WC run on Fe2Al, (0001)-oriented slab, thickness ≈ 10 Å, indexed as {111} in the underlying cubic cell, Co substituted for the outermost Fe finished: work function φ = 3.80 eV
r²SCAN run on Zr4AuGaN2 [P-6m2, hexagonal], (11-20) face, slab thickness = 4.9 Å finished: work function φ = 3.38 eV
r2SCAN+SOC run on Mg6PtAg2 [P-3m1, trigonal], (10-11) face, slab thickness = 3.7 Å finished: work function φ = 3.25 eV
r²SCAN run on MnAuCuAl [F-43m, cubic], (110) face, slab thickness = 4.3 Å finished: work function φ = 4.51 eV
GAM run on Sc5Rh6Ga [Immm, orthorhombic], (001) face, slab thickness = 20.0 Å finished: work function φ = 3.78 eV
r2SCAN+rVV10 run on ZnMoF6, Fe dopant on a Mo site in a sheet, 1 out of 4 finished: work function φ = 6.95 eV
rev-vdW-DF2 run on HfTaSSe3 [Pm, monoclinic], isolated sheet, 1-layer (remark: doubtful) finished: work function φ = 5.15 eV
HSE06+D3(BJ) run on Ti3VTe8 [R-3m, rhombohedral], isolated sheet, 1-layer (remark: doubtful) finished: work function φ = 5.18 eV
r²SCAN run on TaW2Mo, (010)-oriented slab, thickness: approx. 11 Å, indexing: ordered cell, substitution: Ru for outermost Mo finished: work function φ = 4.62 eV
v2-sregTM run on MgLa2 [Cmcm, orthorhombic], (100) face, slab thickness = 3.8 Å finished: work function φ = 2.98 eV
WC run on La2AgCu [Pmc21, orthorhombic], (110) face, slab thickness = 3.7 Å finished: work function φ = 2.99 eV
PBEsol+SOC run on Li3SmBi2 [P-3m1, trigonal], (10-10) face, slab thickness = 8.1 Å finished: work function φ = 3.75 eV
HISS run on Fe4Ni5 [I4/mmm, tetragonal], (100) face, slab thickness = 15.0 Å finished: work function φ = 3.82 eV
HSE06 run on SrCuMnSe3 [Cmcm, orthorhombic], (110) face, slab thickness = 11.2 Å finished: work function φ = 4.68 eV
SOGGA run on BaCoSi2, (100) film, about 10 Å thick (on the ordered crystal's own axes) finished: work function φ = 3.11 eV
r²SCAN run on Ca2Zn2SiGe [P-6m2, hexagonal], (11-20) face, slab thickness = 6.3 Å finished: work function φ = 4.13 eV
vdW-DF2 run on TaRhP [Pnma, orthorhombic], (001) face, slab thickness = 14.3 Å finished: work function φ = 4.69 eV
optB88-vdW run on MgLaPd2 [R-3m], (11-20) surface, 9.0 Å film finished: work function φ = 3.28 eV
PBEsol run on TaW5Mo6 [Immm], (001) surface, 6.7 Å film finished: work function φ = 4.84 eV
HSE06 run on Sc2AuGa3 [P3m1, trigonal], (11-20) face, slab thickness = 6.5 Å finished: work function φ = 4.23 eV
HISS run on MnCu3Al4 [P4/mmm], (110) surface, 4.1 Å film finished: work function φ = 4.29 eV
HSE06 run on Au8ZnAl2 [P-1, triclinic], (001) face, slab thickness = 13.2 Å finished: work function φ = 4.85 eV
HSE06 run on TiPd4Al3 [R-3m, rhombohedral], (11-20) face, slab thickness = 6.5 Å finished: work function φ = 4.62 eV
HSE06 run on LaRu2B2, (010)-oriented slab, roughly 9 Å in thickness, outermost La sites occupied by Y finished: work function φ = 4.15 eV
GAM run on Ca7Pd2Au2 [Imm2, orthorhombic], (010) face, slab thickness = 7.6 Å finished: work function φ = 3.03 eV
HSE12s+SOC run on HfPdGa2 [Pnma, orthorhombic], (100) face, slab thickness = 6.5 Å finished: work function φ = 4.35 eV
LDA run on CoGe2 (cobalt digermanide) [I4/mcm, tetragonal], (101) face, slab thickness = 9.4 Å finished: work function φ = 4.84 eV
HSE06 run on NbRu2Fe [P4/mmm, tetragonal], (110) face, slab thickness = 6.6 Å (remark: doubtful) finished: work function φ = 4.61 eV
PBEsol run on PtNiCu3 [Imm2, orthorhombic], (110) face, slab thickness = 6.3 Å finished: work function φ = 5.23 eV
HSE06 run on V2CS [R-3m, rhombohedral], (11-20) face, slab thickness = 9.1 Å finished: work function φ = 4.21 eV
PBEsol run on Sc4WRu5 [P4/mmm, tetragonal], (110) face, slab thickness = 8.9 Å finished: work function φ = 4.24 eV
r2SCAN-L run on Au3InAl [P21/m, monoclinic], (100) face, slab thickness = 10.8 Å (remark: doubtful: the cells may differ in a second way, such as a distortion that only some of them made, so their differences needn't come from the stated change) finished: work function φ = 4.29 eV